Calculated properties

| compound | system | theory | result |
|---|---|---|---|
| fourth transition state in the aqueous cleavage of the Ge-N bond of GeF3-NHGe(OH)3 (a cluster model of the oxidised surface of a nitride of Ge) by H2O2 (keeping its O-O bond) | 3 further explicit waters, etchant at 1 mol/L, associative path; at this point: Ge-O forms and H transfer | B3LYP-D4/C-PCM | Ge-N distance (bond to the leaving group) 1.958 Å; magnitude of the imaginary frequency 39 cm-1; Ge-O distance (forming bond) 2.930 Å; angle between the forming bond and the bond to the leaving group 64 degrees |
| first intermediate in the aqueous cleavage of the Ge-N bond of GeF3-NH2 (a cluster model of the oxidised surface of a nitride of Ge) by H3PO4 | 3 further explicit waters, etchant at 1 mol/L, associative path; at this point: adduct | B3LYP-D4/C-PCM | Ge-N distance (bond to the leaving group) 1.982 Å; Ge-O distance (new bond) 1.796 Å; angle between the new bond and the bond to the leaving group 92 degrees |
| third transition state in the aqueous cleavage of the Ge-N bond of GeF3-NHGe(OH)3 (a cluster model of the oxidised surface of a nitride of Ge) by HF with H3O⁺ | 3 further explicit waters, etchant at 1 mol/L, its parts already together, associative path; at this point: Ge-F forms and 2 H transfers | B3LYP-D4/C-PCM | Ge-N distance (bond to the leaving group) 1.965 Å; magnitude of the imaginary frequency 62 cm-1; Ge-F distance (forming bond) 2.987 Å; angle between the forming bond and the bond to the leaving group 65 degrees |